First-principles data

## c-In₂O₃, vacancy on the indium sublattice neighboring substitutional tin on the indium site (V_In–Sn_In), charge -1, spin 1/2, on the In site with 6 O at a mean 2.18 Å and the In site with 6 O at a mean 2.19 Å, about C1 symmetry, nucleus: In with 6 O at 2.11 to 2.24 Å, 2.23 Å from the atom with the most spin
HSE06 results
remark: this charge is never the stable one; the isotropic part lacks core polarization
smallest-magnitude principal value of the ¹¹⁵In hyperfine tensor: -142 MHz
A(¹¹⁵In) principal value (second largest in magnitude): -143 MHz
¹¹⁵In HFC tensor principal value of greatest magnitude: -144 MHz

## InGaZnO4 [P2/m], N on O's site next to a vacancy of O, Ga and Zn ordered in rows, charge 0, spin 1/2, on the O site with 2 Ga and 2 Zn at a mean 1.99 Å and the O site with 2 Ga and 2 Zn at a mean 2.03 Å, about C1 symmetry, nucleus: In with 6 O at 2.16 to 2.24 Å, 4.85 Å from the atom with the most spin
HSE06 results
remark: this charge is never the stable one; the isotropic part lacks core polarization
smallest-magnitude principal value of the ¹¹⁵In hyperfine tensor: 40.6 MHz
A(¹¹⁵In) principal value (second largest in magnitude): 40.8 MHz
¹¹⁵In HFC tensor principal value of greatest magnitude: 42.3 MHz

## InP, vacancy on the indium sublattice (V_In), charge 0, spin 1/2, about Cs symmetry, nucleus: In with 4 P at 2.55 to 2.56 Å, 4.33 Å from the atom with the most spin
HSE06 results
remark: a lower, rearranged state exists; the state is in doubt; the isotropic part lacks core polarization
smallest-magnitude principal value of the ¹¹⁵In hyperfine tensor: 140 MHz
A(¹¹⁵In) principal value (second largest in magnitude): 142 MHz
¹¹⁵In HFC tensor principal value of greatest magnitude: 159 MHz